DFT results

crystal & space group & system & functional & remark & result \\
\hline
hydroxylated monoclinic HfO2(-111), with 2.3 terminal OH and 2.3 bridging OH per nm² & - & Hf atom (in C12H30HfN3; bonded to 3 N and C, and to 2 O of the surface) of the adsorbed product of the step O-H* + Hf(NEt2)4 → O-Hf(NEt2)3* + HNEt2, coverage 0.76 per nm² & HSE06 ΔSCF on r²SCAN+rVV10 geometries & its lab check passed, but had no case like this; its calibration, in a metal, may not carry over; the product may have lower forms; less sure for a transition metal in a compound & core-level Hf 4f7/2 binding energy (from the vacuum level of the adsorbate-free surface, calibrated to one measured line) 20.66 eV \\
underdense amorphous InGaZnO4 of density 5.53 g/cm³ & - & O atom (bonded to 3 In and 1 Zn; 3.87 Å from the defect) at an O vacancy holding one H (charge +1; as H on metal; the missing O was bonded to 2 In and 1 Ga; nearest metals Ga at 2.0 Å, In at 2.1 Å, In at 2.7 Å, Ga at 3.0 Å and Zn at 3.3 Å) & r²SCAN & such values missed their lab check; a learned potential made the glass & quadrupole coupling C_Q of ¹⁷O 2.18 MHz; field-gradient asymmetry η 0.69 \\
SiO2 in non-crystalline form & - & one Ne atom, at the top of the barrier for crossing a ring of 6 Si and 6 O at one periodic cell's bottleneck, centred 2.3 Å from the nearest atom of the undisturbed structure, closest gas–glass contact Ne–O 2.51 Å & r²SCAN+rVV10 & a learned potential made the glass & Bader charge of Ne -0.03 e; largest displacement of an atom of the glass 0.24 Å; strain energy of the glass 0.05 eV \\
NH3 on the clean Ti-terminated TiN(111) surface & - & molecular adsorption, coverage 1.08 nm⁻² & RPBE & the same calculation in r2SCAN+rVV10 missed its lab check; the slab's magnetism is unchecked & adsorption energy (negative if bound) -0.74 eV \\
isolated P⁰–Cl⁰ atom pair & - & energies in the center-of-mass system, classical scattering by the repulsive branch of the lowest state identified & scalar-relativistic Hartree-Fock & not checked against measurements & momentum-transfer cross section (at 100 eV) 3.29 Å²; momentum-transfer cross section (at 300 eV) 1.79 Å²; momentum-transfer cross section (at 1000 eV) 0.776 Å²; momentum-transfer cross section (at 3000 eV) 0.327 Å² \\
step in which adsorbed NH3 and adsorbed O react to give adsorbed NH2 and adsorbed OH on Mo(110) & - & - & optB88-vdW//rev-vdW-DF2 & the same calculation in rev-vdW-DF2 missed its lab check; the barrier may be too low, as DFT didn't follow the whole path; a lower minimum lies just before the saddle & activation barrier from the separately adsorbed reactants 0.94 eV \\
gas-phase electron-impact dissociative ionization e + V(O)H → VH⁺ + O + 2e & - & - & r²SCAN-D4//ωB97X-D3(BJ) & not checked against measurements & thermochemical threshold energy at 0 K 13.71 eV \\
α-alumina & - & fluorine substitutional on oxygen next to interstitial hydrogen, charge 0, C1 symmetry, atom: the defect's F, with 3 Al and 1 H as neighbours & r²SCAN & - & single-atom (Einstein) wavenumber (stiffest axis, with all other atoms held) 505 cm-1; single-atom (Einstein) wavenumber (middle axis, with all other atoms held) 442 cm-1; single-atom (Einstein) wavenumber (softest axis, with all other atoms held) 330 cm-1 \\
gaseous In(SH) & - & name: (sulfanyl)indium & ωB97X-D3(BJ) & - & zero-point energy 0.219 eV \\
an O vacancy with added F near the interface of amorphous SiO2 on amorphous InGaZnO4 (model 2) & - & 1.3 Å into the amorphous InGaZnO4 from interface 2 & HISS & one site in one model; a lower structure may be missing; not checked against measurements & binding energy (positive if bound) relative to a free F atom (Fermi level at the VBM of amorphous InGaZnO4) 2.22 eV; binding energy (positive if bound) relative to a free F atom (Fermi level at mid-gap of amorphous InGaZnO4) 4.00 eV \\
isolated Rh⁰–Lu⁰ atom pair & - & lowest-energy electronic solution found, vs. two non-interacting atoms & scalar-relativistic CCSD(T) & not checked against measurements; less sure, as one determinant describes the pair poorly & interaction energy (0.9 Å apart) 354.7 eV; interaction energy (1 Å apart) 209.3 eV; interaction energy (1.1 Å apart) 124.8 eV; interaction energy (1.2 Å apart) 74.37 eV; interaction energy (1.3 Å apart) 43.49 eV; interaction energy (1.4 Å apart) 24.30 eV \\
oxygen at the coincidence-lattice interface of iridium (111) with the nitrogen-terminated (111) face of TiN & - & Ir replaced by a solute atom 1.2 Å from the interface, coverage one solute per 1.02 nm², 16 and 13 surface cells matched, relative rotation 13.9°, TiN strained 0.8% and 0.8% & r²SCAN & not checked against measurements; an idealized interface, with no sites tried inside the TiN; the solute relaxes over 1 Å off that site & segregation energy from a substitutional site in bulk Ir (negative if bound) -1.69 eV \\
Hf0.5Zr0.5O2 (polar orthorhombic, No. 29) doped with Al on 3.12% of cation sites and F on 1.56% of anion sites & - & unstressed, disorder represented by a single Zr16Hf15AlO63F quasirandom cell & r²SCAN & not checked against measurements & Hill bulk modulus 204 GPa; Hill shear modulus 107 GPa \\
aqueous-phase [Fe(NH3)3(H2O)3]3+ & - & octahedral structure, 2S + 1 = 6 & ωB97M-V/SMD//B3LYP-D4 with no outer waters & - & intrinsic atomic orbital charge on Fe 1.96 e; mean intrinsic atomic orbital charge per ammonia ligand 0.21 e; mean intrinsic atomic orbital charge per water ligand 0.14 e; intrinsic atomic orbital charge on the most positive H 0.453 e; spin population on Fe 4.38 \\
polar orthorhombic (Pca21) Hf0.5Zr0.5O2 with Y on 6.25% of the cation sites and compensating vacancies on 1.56% of the O sites & - & (001) film, -1% biaxial strain, Hf15Zr15Y2O63 SQS cell, homogeneous polarization switching via Pbcm with O crossing the cation planes & LDA & not checked against measurements & switching barrier 147.6 meV per formula unit; energy of the reversed state relative to the start, with the dopants left in place 2.7 meV per formula unit; spontaneous polarization (half the charge switched along c) 66.7 μC/cm² \\
Si DB with three O nearest neighbours near the Si(001)/SiO2 interface (model #2) & - & 2.6 Å into the amorphous SiO2 from interface 1, total charge +1, reaction: Si-H + H on an anion → bare Si + H2 & r²SCAN + harmonic transition-state theory & one path at one site in one model; the reactants have a lower arrangement; only H's modes are counted; no tunnelling; the same calculation in HSE06 missed its lab check & kinetic isotope effect on the forward rate, hydrogen over deuterium (at 125 °C) 3.7; kinetic isotope effect on the forward rate, hydrogen over deuterium (at 400 °C) 2.2 \\
a free-standing (100) film of 6 cation layers cut from antipolar orthorhombic (Pbca) ZrO2 & - & indexed on a 10.1 × 5.3 × 5.1 Å cell, with 1 HCl taken up on each face per 27 Å² cell & r²SCAN on r²SCAN+rVV10 geometries & not checked against measurements & surface energy (mean of both faces, relative to the crystal and free HCl at 0 K) 0.69 J/m2; energy relative to the bulk monoclinic (P21/c) phase and free HCl at 0 K 232.6 meV per cation; energy of the crystal that it was cut from relative to the bulk monoclinic (P21/c) phase 39.8 meV per cation; energy change from the bare film (per HCl taken up, negative if favorable) -1.980 eV \\
the gas-phase dissociation ZrCl2(OiPr)⁻ → ZrCl2⁻ + OiPr & - & - & ωB97M-V//ωB97X-D3(BJ) & not checked against measurements & dissociation energy at 0 K 4.73 eV \\
Pd2Si & P-62m & free-standing 0.56 nm thick (10-10) film, 7 atomic layers, both faces Pd-terminated and cut 0.34 Å above the next Si layer & PBEsol on rescaled r²SCAN geometries & - & density of states at the Fermi level 0.281 states/(eV atom) \\
gas-phase reaction HfCl4 + cyclo[NHSiH2NHSiH2] → Hf(NHSiH2NHSiH2Cl)Cl3 & - & second reactant: a molecular model of a silazane ring of two Si; surface modeled: silicon nitride & ωB97X-D3(BJ) & - & Hf-Cl distance (reacting bond in the first reactant) 2.31 Å; Hf-Cl Mayer bond order (reacting bond in the first reactant) 1.17; Hirshfeld charge on the Hf in the first reactant 0.66 e \\
SiCl2CH3 adsorbed on Si-terminated ZrSi2(021) (axes c < a < b) & - & - & optB88-vdW//rev-vdW-DF2 & the same calculation in rev-vdW-DF2 missed its lab check & formation energy (against CH4(g), SiH4(g), HCl(g) and H2(g)) -2.73 eV \\
clean W(110) & - & reaction C2H3O2* → C2H3O* + O* at a full inhibitor layer of acetic acid (bound by AcOH → C2H3O2* + ½ H2; 7.4 per nm²), 1.48 nm² surface unit cell & transition-state theory on optB88-vdW//r²SCAN+rVV10 & r2SCAN+rVV10 missed its lab check on layers' densities and losses & Arrhenius activation energy of the forward reaction (250 °C) 2.12 eV; log10 of the rate constant of the forward reaction in s⁻¹ (250 °C) -7.2; log10 of the forward rate per site in s⁻¹, ignoring the reverse reaction (250 °C) -7.2 \\
strained Si0.75Ge0.25(001)-(2×1):H, lattice-matched in plane to Si (strain −1.0%) & - & reaction GeH4(g) + H* → GeH3* + H2(g) (exchange with a surface group; the molecule's Ge atom gives one of its own H atoms to the leaving group, and takes the surface's) at a surface Si atom, surface cell area 2.36 nm² & HSE06-D3(BJ)//r²SCAN+rVV10 & not checked against measurements; one random arrangement of the alloy & adsorption energy before reaction (negative if bound) -0.31 eV \\
non-crystalline In–Ga–Zn oxide with [In]:[Ga]:[Zn] = 3:1:2 & - & O atom (neighbours In at 2.08 Å (which has 6 O), In at 2.08 Å (5 O), In at 2.21 Å (6 O)), defect-free, quenched sample 3, rearranged to a lower-energy structure, broadened by 1 eV, energy axis aligned to the experimental ZnO peak & LAK with a full core hole on r²SCAN geometries & not checked against measurements; a learned potential made the glass & peak cross-section of the O K-edge absorption (1st of 4 peaks) 0.86 Mb; peak cross-section of the O K-edge absorption (2nd of 4 peaks) 0.73 Mb; peak cross-section of the O K-edge absorption (3rd of 4 peaks) 0.63 Mb; peak cross-section of the O K-edge absorption (4th of 4 peaks) 0.40 Mb \\
anatase (titanium dioxide) & - & germanium substitutional on titanium, charge 0, atom: O with 1 Ge at 1.89 Å and 2 Ti at 1.92 to 2.03 Å, 1.9 Å from the defect & HSE06 ΔSCF on r²SCAN geometries & such values missed their lab check & core-level O 1s binding-energy shift (relative to the perfect crystal) 0.07 eV \\
N_O in amorphous In-Ga-Zn-O (In:Ga:Zn = 2:2:1) & - & on a host O site, original nearest neighbours Ga (1.85 Å), Ga (1.86 Å) and In (2.25 Å) & HSE06 (relaxed in HSE06) & a learned potential made the glass; not checked against measurements, and a related check on crystals missed; the RPA puts such levels lower in energy; one site in one model & transition level below conduction band (+1/-1) 0.90 eV \\
wurtzite AlN with La on 16.7% of the cation sites & - & (0001) film at +3% biaxial strain, one quasi-random Al40La8N48 cell & r²SCAN & the same calculation in r2SCAN+rVV10 missed its lab check & optical permittivity perpendicular to c 5.15; optical permittivity along c 5.20 \\
amorphous Al2O3 layer between Pt(111) electrodes & - & interface #2 & r²SCAN & one small model of the interface; the same calculation in HSE06 failed its lab check on electron barriers & hole barrier from the Fermi level to the oxide's VBM 2.25 eV \\
diamond cubic silicon & Fd-3m & magnesium substitutional, total magnetization (μB): 1 for q = -1, 0 for q = -2 & HISS & such values missed their lab check & relaxation energy (charge -1, from the geometry of charge -2) 0.19 eV; Huang Rhys factor (charge -1, from the geometry of charge -2) 6.5; effective phonon energy (charge -1, along the -1/-2 configuration coordinate) 28 meV; relaxation energy (charge -2, from the geometry of charge -1) 0.20 eV; Huang Rhys factor (charge -2, from the geometry of charge -1) 6.1; effective phonon energy (charge -2, along the -1/-2 configuration coordinate) 32 meV \\
B/Y co-substituted wurtzite AlN with cation-site fractions of 12.5% B and 12.5% Y & - & unstressed, disorder represented by a single Al36B6Y6N48 quasirandom cell & GGA-PBEsol & the same calculation in r2SCAN+rVV10 missed its lab check & optical permittivity perpendicular to c 5.18; optical permittivity along c 5.30 \\
H⁻ + Al(OH)⁺ ion-pair channel of gas-phase AlH(OH) under electron impact & - & - & CCSD(T)//ωB97X-D3(BJ) & not checked against measurements & thermochemical threshold energy at 0 K 9.70 eV \\
amorphous indium-zinc oxide (1:5 In:Zn) & - & Zn atom (bonded to 4 O; 2.83 Å from the defect) at interstitial H (charge +1; as a hydroxyl; nearest metals Zn at 2.5 Å, Zn at 2.5 Å, Zn at 2.6 Å, Zn at 2.7 Å and Zn at 2.8 Å) & HSE06 on r²SCAN geometries & such values missed their lab check; a learned potential made the glass; includes a lasting rearrangement of the glass & quadrupole coupling C_Q of ⁶⁷Zn 19.7 MHz \\